Simulation summary

Crystal, Space group, Case, Theory, Result, observed
Tl3Br2I(11-20) surface, P-6m2, 4.5-Å-thick slab, HSE03, electron affinity 2.41 eV, -
ZrSnGeSiO8, P-1, -, rigid-ion Morse (force field), bulk modulus 255 GPa, -
monoclinic PbCrO4, -, -, PBEsol, energy of formation -1.72 eV/atom, "formation enthalpy = -225.2 kcal/mol, or -1.628 eV/atom (single crystal, 298 K)"
GeSb2S2Te2, R3m, "atomically thin sheet, 1L nanosheet", r²SCAN+rVV10, hole mass (harmonic mean over directions) 0.784 m_e, -
2H-BaCoO3, P63/mmc, "neutral Ba vacancy, 30-atom cell, from the pure elements", r2SCAN, defect formation energy 8.66 eV, -
scheelite-type SrMoO4(001) surface, I41/a, 9.1-Å-thick slab, PBE0@PBE, ionization energy 8.80 eV, -
Al2Ge2O7(001) surface, C2/c, 13.7-Å-thick slab, PBE0@PBE, calculated smallest direct gap 6.085 eV, -
AuIn4, Ccce, "(110) surface, 8.3 Å film", WC, work function 4.00 eV, -